Crystal & Case & Method & H...O separation to the closest acceptor toward which the O-H bond is directed [Å] & R(O···O) to the nearest acceptor faced by the O–H group [Å] & O–H···O bond angle for the closest acceptor that O–H points towards [°] \\
\hline
cubic Sc₂O₃ & hydrogen interstitial neighboring a scandium vacancy, charge 0, C1 symmetry, atom: the defect's H, with 1 O as neighbours & DFT-r2SCAN & 1.98 & 2.84 & 146 \\